- adsorption structure of H2 on bare, non-hydroxylated α-Al2O3(0001), not dissociated, surface concentration 0.73E14 cm-2: HSE06-D3//r2SCAN+rVV10 adsorption energy, negative when adsorption is favourable -0.24 eV
- InGaZnO4 in the amorphous state, Ga atom (bonded to 6 O; 3.79 Å from the defect) at interstitial H (charge +1; as a hydroxyl; nearest metals Zn at 2.3 Å, In at 2.5 Å, Zn at 2.6 Å, Ga at 2.6 Å and Zn at 2.8 Å): HSE06 on r2SCAN geometries (remark: such values missed their lab check; a learned potential made the glass) gallium-71 quadrupolar coupling C_Q 11.3 MHz
- InGaZnO4 (space group R3m) doped with 1.4×10²¹ cm⁻³ Sn on 11.1% of the Zn sites, crystalline, Ga and Zn in distinct layers, ordered neutral dopants, lattice constants fixed at pristine r2SCAN values, SOC neglected: TASK on r2SCAN geometries (remark: not checked against measurements) calculated mean energy of the in-gap impurity band above the valence band maximum 3.14 eV, calculated low-energy edge of the impurity band in the forbidden gap, measured from the VB top 2.36 eV, calculated top of the impurity band in the band gap, measured from the valence band maximum 3.41 eV, electron occupancy of the impurity band in the bandgap 100 %, weight of the in-gap impurity states on the Sn site 23 %, proportion of the impurity-induced gap states on the tin atom's nearest neighbours 35 %
- tetragonal ZrCuSi2 (P4/nmm, #129), structure optimized with r2SCAN: r2SCAN ρ₀λ product along a (constant mean free path approximation) 13.3 ×10⁻¹⁶ Ω m², ρ₀λ product along c (constant mean free path approximation) 22.8 ×10⁻¹⁶ Ω m², ratio λ/⟨σ⟩ of mean free path to direction-averaged conductivity (constant λ) 15.4 ×10⁻¹⁶ Ω m²